First-principles data

| compound | space group | case | method | remark | result | experimental value |
|---|---|---|---|---|---|---|
| tetragonal Hf₃Ru₂Au | P4/mmm | in the Hf₃Ru₂Cu lattice | r2SCAN meta-GGA | without LO-TO splitting | highest Γ-point phonon frequency 217 cm^-1 | - |
| In3Ga2P2Sb3 | C2 | - | DFT (PBEsol) | - | formation enthalpy -0.14 eV per atom | - |
| monoclinic CsVBr₆ | C2/m | - | DFT (PBEsol) | - | volume per atom 33.6 A^3/atom | - |
| Ga4BAs5 | R3m | - | HISS | - | computed VBM–CBM gap 0.94 eV | - |
| tetragonal W₄Cu | I4/m | - | EAM (force field) | - | volume per atom 15.5 A^3/atom | - |
| LiHgSBr | P3m1 | - | DFT-LDA | - | frequency of the lowest Γ-point optical mode (negative values denote imaginary frequencies) 33.06 cm^-1 | - |
| fluorite-type PtSn2 | Fm-3m | - | BEEF-vdW | - | formation enthalpy -0.40 eV per atom | - |
| tetragonal BaZnIn₃ | I4̄m2 | - | DFT (PBEsol) | - | density of states within about 0.2 eV of the Fermi energy 0.348 states/eV per atom; directionally averaged bare plasma frequency 4.669 eV; ωp (basal plane) 4.990 eV; Drude plasma frequency for light polarized along c 3.950 eV; ⟨ρλ⟩ (orientational average) 18.34 10⁻¹⁶ Ω m²; basal-plane resistivity scaling figure of merit (ρ0λ) 16.46 10⁻¹⁶ Ω m² | - |
| cubic LiNbIrIn | F4̄3m | - | DFT (PBEsol) | without LO-TO splitting | highest Γ-point phonon frequency 407 cm^-1 | - |
| trigonal CoAuSn₂ | P3̄m1 | - | HSE06 hybrid DFT | - | computed VBM–CBM gap 0.00 eV | - |
| monoclinic ScOBr | C2/m | - | r2SCAN+D3(BJ) | - | frequency of the highest optical mode at Γ in the computed cell 614.9 cm^-1 | - |
| tetragonal CuZnHgBTe₄ | I4̄ | - | DFT (PBEsol) | - | volume per atom 25.5 A^3/atom | - |
| orthorhombic Sb₂Te₃ | Fdd2 | - | DFT (PBEsol) | doubtful: it relaxed to a cell whose proportions differ from the given one's by over 8% | frequency of the lowest Γ-point optical mode (negative values denote imaginary frequencies) 39.77 cm^-1 | - |
| cubic ScIrCoGa | F4̄3m | - | r2SCAN meta-GGA | without LO-TO splitting | highest Γ-point phonon frequency 293 cm^-1 | - |
| trigonal Cs₂PbF₆ | P3̄m1 | 4.5 GPa | HSE06 hybrid DFT | - | volume per atom 17.9 A^3/atom | - |
| Ta3NbCo4Ge4 | P-43m | - | SevenNet-0 (machine-learned potential) | - | formation enthalpy -0.38 eV per atom | - |
| BeZn3Se3Te | P3m1 | - | r2SCAN meta-GGA | - | volume per atom 22.8 A^3/atom | - |
| rhombohedral In₃Ga₂Al₂Sb₇ | R3m | - | PET-OMat-S+D3(BJ) (machine-learned potential) | - | polycrystalline shear modulus in the Voigt-Reuss-Hill approximation 21.01 GPa; Young's modulus (Voigt–Reuss–Hill average) 54.45 GPa; elastic constant C11 76.76 GPa; elastic constant C12 30.54 GPa; elastic constant C13 25.38 GPa; elastic constant C33 83.90 GPa | - |
| tetragonal YSc₃Zn₄ | P4/mmm | - | DFT (PBEsol) | - | B0 79 GPa | - |
| trigonal Sc₂Au₃Zn | P3̄m1 | - | SG4 | - | volume per atom 17.7 A^3/atom | - |
| rhombohedral Ge₃Sb₂S₆ | R3m | - | rVV10 | without LO-TO splitting | highest Γ-point phonon frequency 293 cm^-1 | - |
| monoclinic HgBr₃ | C2 | - | WC | doubtful: it relaxed to a cell whose proportions differ from the given one's by over 8% | volume per atom 34.3 A^3/atom | - |
| α-ThSi2-type LaGe2 | I41/amd | - | DFT (PBEsol) | - | frequency of the lowest Γ-point optical mode (negative values denote imaginary frequencies) 56.21 cm^-1; phonon resistivity ρph perpendicular to c at T = 300 K 45.89 μΩ cm; phonon-limited resistivity along the c axis at 300 K 25.47 μΩ cm; electron-phonon interaction constant lambda 0.643; mean free path le of conduction electrons at 300 K 5.022 nm | LaGe2 (phase not stated): resistivity = 87 μΩ cm (298 K) |
| 4H-ZnS | P63mc | +1.2% uniaxial strain along [11-20] | r2SCAN meta-GGA | - | computed smallest valence-to-conduction band gap at the same k-point 2.694 eV | unstrained ZnS (4H, P63mc): band gap = 3.85 eV |